Computed values

Compound & Symmetry & Case & Method & Remark & Result \\
\hline
gas-phase N2⁺ formation via e⁻ + Mo(CO)(N2) → Mo(CO) + N2⁺ + 2e⁻ & - & - & CCSD(T)//ωB97X-D3(BJ) & not checked against measurements; a ground state's spin is unsure & thermochemical threshold at 0 K 16.25 eV \\
free-standing (01-11) film of 6 cation layers cut from hexagonal (P-3m1) La2O3 & - & 2×1 slab with HCl adsorbed on both sides, 3 per 55 Å² on each, indexed to a 3.9 × 3.9 × 6.1 Å cell & LDA on r2SCAN+rVV10 geometries & not checked against measurements; sensitive to the arrangement of H & vacuum-level difference ΔE_vac between the two sides (absolute value) 0.04 eV \\
adsorbate-free Si(001)-(2×1) & - & reaction BH3(g) → BH2* + H* (dissociative adsorption; BH2 goes to the Si atom and H to the P atom) at the two atoms of one dimer (bare Si and bare P), A = 2.36 nm² per surface cell & RPBE//r2SCAN+rVV10 & not checked against measurements & adsorption energy of the reactant before it reacts (negative values mean binding) -1.23 eV; energy of reaction, from isolated reactants to product -0.74 eV \\
monoclinic ZrO2 & P21/c & N on O's site next to interstitial H, charge +1, spin 1/2, on the O site with 3 Zr at a mean 2.09 Å, about C1 symmetry, nucleus: N with 1 H at 1.03 Å and 3 Zr at 2.21 to 2.37 Å, part of the defect and with the most spin & PBEsol on HSE06 geometries & this charge is never the stable one & isotropic ¹⁴N hfcc 16.7 MHz; b(¹⁴N) in A∥ = a + 2b 31.9 MHz; ¹⁴N nuclear quadrupole coupling constant 4.00 MHz; net spin within the atom's Voronoi cell 0.630 electrons \\